{"formula": "Pca2₁ HfO2 with La on 12.5% and Nb on 12.5% of the cation sites", "case": "σ = 0, single SQS configuration, Hf24La4Nb4O64", "xc": "LDA", "remark": "not checked against measurements", "VRH bulk modulus [GPa]": 196, "modulus of rigidity (Hill average) [GPa]": 96}
{"formula": "polar orthorhombic (Pca2_1) Hf0.5Zr0.5O2, La on 12.5% of cation sites, Si on 6.25% of cation sites, compensating O vacancies on 3.12% of O sites", "case": "σ = 0, single SQS configuration, Hf13Zr13La4Si2O62", "xc": "GGA-PBEsol", "remark": "not checked against measurements", "VRH bulk modulus [GPa]": 161, "modulus of rigidity (Hill average) [GPa]": 61}
{"formula": "polar orthorhombic (Pca2_1) Hf0.5Zr0.5O2, Y on 12.5% of cation sites, Ge on 6.25% of cation sites, compensating O vacancies on 3.12% of O sites", "case": "σ = 0, single SQS configuration, Hf13Zr13Y4Ge2O62", "xc": "LDA", "remark": "not checked against measurements", "VRH bulk modulus [GPa]": 195, "modulus of rigidity (Hill average) [GPa]": 84}
{"formula": "polar orthorhombic (Pca21) HfO2 with Sc on 6.25% of the cation sites and F on 3.12% of the anion sites", "case": "stress-free, one quasi-random Hf30Sc2O62F2 cell", "xc": "r²SCAN+rVV10", "remark": "not checked against measurements", "VRH bulk modulus [GPa]": 224, "modulus of rigidity (Hill average) [GPa]": 118}
{"formula": "t-ZrO2 (space group P42/nmc) with 12.5% Nb on the cation sublattice and 3.12% compensating cation vacancies per cation site", "case": "σ = 0, single SQS configuration, Zr27Nb4O64", "xc": "r²SCAN+rVV10", "remark": "not checked against measurements; the tetragonal cell is distorted, and is tetragonal only on average", "VRH bulk modulus [GPa]": 173, "modulus of rigidity (Hill average) [GPa]": 54}
{"formula": "tetragonal (P42/nmc) Hf0.5Zr0.5O2 with Al on 6.25% of the cation sites, Ge on 3.12% of the cation sites and compensating vacancies on 1.56% of the O sites", "case": "stress-free, one quasi-random Zr15Hf14Al2GeO63 cell", "xc": "r²SCAN+rVV10", "remark": "not checked against measurements; the tetragonal cell is distorted, and is tetragonal only on average", "VRH bulk modulus [GPa]": 207, "modulus of rigidity (Hill average) [GPa]": 77}
{"formula": "t-phase HfO2 (P42/nmc) with 9.38% Mn (cation-site basis) and 4.69% compensating O vacancies (O-site basis)", "case": "σ = 0, single SQS configuration, Hf29Mn3O61", "xc": "r²SCAN+rVV10", "remark": "not checked against measurements; the tetragonal cell is distorted, and is tetragonal only on average", "VRH bulk modulus [GPa]": 220, "modulus of rigidity (Hill average) [GPa]": 91}
{"formula": "polar orthorhombic (Pca21) ZrO2 with Be on 9.38% of the cation sites and compensating vacancies on 4.69% of the O sites", "case": "stress-free, one quasi-random Zr29Be3O61 cell", "xc": "r²SCAN", "remark": "not checked against measurements; a more distorted form of the stress-free polar phase is lower", "VRH bulk modulus [GPa]": 189, "modulus of rigidity (Hill average) [GPa]": 83}